Zn3(BO3)As [R3c] by r2SCAN => net magnetic moment μ 0.00 μ_B/atom
CdZrB2O6 [R-3c] by r2SCAN => net magnetic moment μ 0.00 μ_B/atom
Bi2Po2S [R-3m] by r2SCAN+rVV10 => net magnetic moment μ 0.00 μ_B/atom
YTeSe [Cmcm] by r2SCAN+rVV10 => net magnetic moment μ 0.00 μ_B/atom
Cd2HgLi [Cmcm] by r2SCAN => net magnetic moment μ 0.00 μ_B/atom
Rb2CO3 [P2_1/c] by r2SCAN+rVV10 => net magnetic moment μ 0.00 μ_B/atom
CsGeIBr2 [Cmcm] by r2SCAN+rVV10 => net magnetic moment μ 0.00 μ_B/atom
CuIrZr2 [Fm-3m] by PBE => net magnetic moment μ 0.00 μ_B/atom